## tetragonal In3Al2P5 in P4/mmm
DFT (PBEsol) results
formation energy: 0.04 eV per atom